Computed values

Zn–Ge–In–O glass (27.5 at.% Zn, 12.9 at.% Ge, 2.6 at.% In and 57.1 at.% O)
functional: r²SCAN+rVV10
remark: a learned potential made the glass
dielectric constant (electronic part): 3.84
static permittivity εs: 13.1

Al–Hf–Ta–O glass (13.7 at.% Al, 12.3 at.% Hf, 8.2 at.% Ta and 65.8 at.% O)
functional: r²SCAN+rVV10
remark: a learned potential made the glass
specific heat capacity in the harmonic approximation at 500 K: 0.424 J/g·K
specific heat capacity in the harmonic approximation at 600 K: 0.442 J/g·K

AsTe glass (atomic ratio As:Te = 49:51)
functional: r²SCAN+rVV10
remark: a learned potential made the glass; this method failed its lab check; its conductivities tend to be low
thermal conductivity at 600 K from Allen-Feldman theory: 0.138 W/(m·K)

amorphous Si3N4, As on Si's site, mean over sites
functional: HSE06
remark: this method failed its lab check in oxides; a learned potential made the glass
charge-state transition level (+/0) referenced to the VBM: 2.39 eV
charge-state transition level (+/0) under the CBM: 1.82 eV
charge-state transition level (0/−) referenced to the VBM: 1.82 eV
charge-state transition level (0/−) under the CBM: 2.39 eV
charge-state transition level (+/−) referenced to the VBM: 2.11 eV
charge-state transition level (+/−) under the CBM: 2.10 eV